First-principles data

formula  symmetry  case  method  ionization energy [eV]
rutile GeO2(101) surface  -  4.8 Å film  PBEsol  8.21
Mg2CdO3(100) surface  C2/m  19.8 Å film  revPBE  4.42
Ge2Si(11-20) surface  P3m1  4.0 Å film, hydrogen-capped  PBEsol  4.94
ordered AgCl0.5Br0.5(11-20) surface  R-3m  7.9 Å film  PBEsol  5.64